Simulation summary

α-cristobalite SiO₂(101) surface with 4.9 single silanol groups per nm², band of the N-H stretch of NH bonded to Mo and N (mixed with the symmetric N-H stretch of weakly hydrogen-bonded NH2 bonded to N; one mode per cell) at the reacting site after the step O-MoCl4* + N2H4 → O-MoCl3(NHNH2)* + HCl (earlier: MoCl5 binds at O-H and loses Cl as HCl), in-plane cell area of 1.6 nm² | rev-vdW-DF2 (remark: not checked against measurements; the product may have lower forms) | out-of-plane IR intensity per cell: 1.2 km/mol